First-principles data

Formula; Space group; System; Method; Remark; Result; measured
Al₄Sb₃N; P4̄3m; -; PBEsol; -; density of states within about 0.4 eV of the Fermi level 0.372 states/eV per atom; -
ordered Rb₀.₇₅Na₀.₂₅O₃; I4̄2m; -; PBE; -; "density 2.633 g/cm³; mean distance to the nearest neighbour 1.747 Å; lattice constant a 9.008 Å; lattice constant c 7.327 Å; mean distance from Na to its 8 nearest neighbours 2.642 Å; mean distance from Rb to its 8 nearest neighbours 3.053 Å"; -
lithium magnesium nitride; -; (101) slab, thickness of about 12 Å, with substitution of the outermost Li by K; PBEsol; -; "mean distance to the nearest neighbour 2.140 Å; height between the outermost atoms 12.04 Å; distance from a replaced site to the nearest atom of the rest of the film 2.694 Å"; -
(100)-oriented Fe₂Co surface; Fmmm; 5.6 Å thick layer; LDA; -; work function 3.9 eV; -
(001)-oriented TiPdSi₂ surface; P2₁/m; 13.7 Å thick layer; PET-OMat-S (machine-learned potential); -; surface energy 1.7 J/m²; -
MnP-type IrSi; Pnma; (001) surface, 12.5 Å film; rVV10; -; density of states within about 0.2 eV of the Fermi level 0.467 states/eV per atom; -
H₂CrO₂; Cmc2₁; -; rVV10; not the ground state; largest spin moment on one atom 2.988 μB; -
C14 SrMg₂; P6₃/mmc; -; PBEsol; -; density of states within about 0.4 eV of the Fermi level 0.738 states/eV per atom; -
Fe2CoNi; P4/mmm; (110) surface, 8.1 Å film; LDA; doubtful: the cells may differ in a second way, such as a distortion that only some of them made, so their differences needn't come from the stated change; magnetic moment 1.9 μB per atom; -
(112̄0)-oriented YInAl₂N₄ surface; R3m; 6.3 Å thick layer; PBEsol; -; electron affinity 3.8 eV; -
Ta3CN2; Pmm2; -; PBEsol; -; density of states within about 0.4 eV of the Fermi level 0.232 states/eV per atom; -
NiSi2; Fm-3m; (111) surface, 12.4 Å film; PBE; doubtful: it includes the strain energy of another functional's geometry; surface energy 1.0 J/m²; -
(110)-oriented BeZnO₂ surface; I4̄2d; 4.6 Å thick layer; PBE; -; electron affinity 3.5 eV; -
(110)-oriented L10 AuCu surface; -; 16.0 Å thick layer; PBE; -; density of states within about 0.2 eV of the Fermi level 0.325 states/eV per atom; -
(010)-oriented ZrMoP₂ surface; Imm2; 5.1 Å thick layer; PBEsol; -; surface energy 2.5 J/m²; -
rutile tungsten dioxide; -; -; LDA; -; "lattice constant a 4.932 Å; lattice constant c 2.660 Å; density 11.08 g/cm³; mean distance to the nearest neighbour 1.955 Å; shortest distance between two atoms 1.955 Å"; WO2 (monoclinic, P21/c): density = 10.8 g/cm³ (298 K)